Formula  Symmetry  Theory  Density [g/cm³]  Mean distance to the nearest neighbour [Å]  Lattice constant a [Å]  Lattice constant b [Å]  Lattice constant c [Å]  Mean distance from the Co site to its 9 nearest neighbours [Å]
ScCo2Ga  Cmcm  DFT-PBEsol  7.155  2.467  2.963  10.21  7.133  2.631